SCAN+rVV10 gives IrAsTe in Pmn21 (-1% biaxial strain in the (100) plane) a cell volume per atom of 19.7 A^3/atom.
r2SCAN meta-GGA predicts that Hf2ScN in P6_3/mmc, No. 194 (uniaxial [11-20] strain of -2.4%) (remark: without LO-TO splitting) has a highest Γ-point phonon frequency of 505 cm-1.
r²SCAN+D3(BJ) gives LaMo2Si2N in I4/mmm, No. 139 a heat of formation of -0.69 eV/atom.
DFT-LDA gives In2AlNSb2 in I-4m2 (remark: without LO-TO splitting) a highest Γ-point phonon frequency of 365 cm-1.
rSCAN predicts that wurtzite CdSe in P63mc (-1% uniaxial strain along [1-100]) has a calculated smallest valence-to-conduction band gap at the same k-point of 1.009 eV. Measurements on unstrained CdSe (P63mc) find a band gap of 1.73 eV (bulk).
r²SCAN+D3(BJ)-ATM predicts that Cd2SiTe4 in I-42m (remark: doubtful) has an electron band mass of 0.83 m_0.
DFT (PBEsol) predicts that CdAlSbS in R3m (remark: without LO-TO splitting) has a highest Γ-point phonon frequency of 406 cm-1.
DD-r²SCANH gives Rb2SICl3Br2 in Fmm2, No. 42 (lattice parameters set to Cs2SICl3Br2 values) a calculated electronic band gap of 3.11 eV.
r2SCAN meta-GGA gives LiTaOsSn in F-43m a mh* (harmonic average over directions) of 0.488 m_0.
HSEsol gives B1 lithium fluoride a calculated electronic band gap of 11.37 eV. Measurements on it find a band gap of 13.7 eV (single crystal, direct).
DFT (PBEsol) gives VPt in Pm-3m, No. 221 (lattice parameters set to VRu values) (remark: without LO-TO splitting) a highest Γ-point phonon frequency of 189 cm-1.
TPSS predicts that Ti2PdSi2 in P4/mbm has an electronic density of states near the Fermi level (within about 0.2 eV) of 0.506 states/eV per atom.
HSE06+D3(BJ) predicts that MgNbVO2F8 in Cm, No. 8 (uniaxial [100] strain of +1.2%) has a calculated electronic band gap of 4.79 eV.
optB88-vdW predicts that LaYAuGe in Amm2 has an electronic density of states near the Fermi level (within about 0.2 eV) of 0.717 states/eV per atom and an average electron speed at the Fermi level of 2.742 10⁵ m/s.
WC gives YMoGe in P4/nmm, No. 129 (lattice parameters set to YTaGe values) a calculated electronic band gap of 0.00 eV.
MACE-MPA-0 (machine-learned potential) predicts that In2AlSb3 in Cm, No. 8 has a heat of formation of -0.13 eV/atom.
rVV10 predicts that NbCoMo4 in Cmm2, No. 35 ((001) in-plane biaxial strain of +0.8%) has a calculated electronic band gap of 0.00 eV.
r2SCAN meta-GGA predicts that Pd7Tl in I4/mmm, No. 139 has a calculated electronic band gap of 0.00 eV.
LDA (VWN) predicts that ZrNbTa2Ge2 in P4mm, No. 99 has an electronic density of states near the Fermi level (within about 0.2 eV) of 0.450 states/eV per atom.
PET-OMAD-S (machine-learned potential) gives CaZn3O4 in P-43m a lowest zone-centre optic mode frequency (negative when imaginary) of 129.2 cm-1, a lattice thermal conductivity (κxx + κyy + κzz)/3 at 300 K of 16.53 W/m-K and an average lattice thermal conductivity of the isotopically pure crystal at 300 K of 17.27 W/m-K.
SevenNet-l3i5 (machine-learned potential) gives TaV2C in Cmcm a heat of formation of -0.29 eV/atom.
WC predicts that Ti6In2N in Fm-3m has a heat of formation of -0.61 eV/atom.
DFT (PBEsol) gives In3Al2AsSb4 in R3m (-1% biaxial strain in the (0001) plane) a calculated electronic band gap of 0.00 eV.
DFT (PBEsol) gives Li3Ta2NbO9 in Cmmm, No. 65 an electron band mass of 0.42 m_0.